DFT results

crystal & space group & theory & remark & formation enthalpy [eV atom⁻¹] & experiment \\
\hline
Cu₃FeZr₄ & P4/mmm & SevenNet-0 (machine-learned potential) & doubtful: it relaxed to a cell whose proportions differ from the given one's by over 8% & -0.13 & - \\
Cu₄Au & I4/mmm & DFT-r2SCAN & - & 0.01 & - \\
ZrHf₂Se₅Te & P3m1 & r2SCAN+rVV10 & - & -1.46 & - \\
GeO2 & C2/m & DFT-r2SCAN & - & -1.70 & GeO2 (hexagonal, P3121): formation enthalpy = -132.58 kcal/mol, or -1.9164 eV/atom (298 K, fluorine bomb calorimetry) \\
Cd₆PbS₇ & R3m & DFT-PBEsol & - & -0.56 & - \\
Pt₆CoMn & P4mm & DFT-HSE06 & doubtful: it includes the strain energy of another functional's geometry & -0.47 & - \\
In₂BN₂Sb & P3m1 & PET-OMAD-S (machine-learned potential) & doubtful: it includes the strain energy of another functional's geometry & 0.25 & - \\
Fe₃V & I4/mmm & MACE-MPA-0 (machine-learned potential) & - & -0.03 & - \\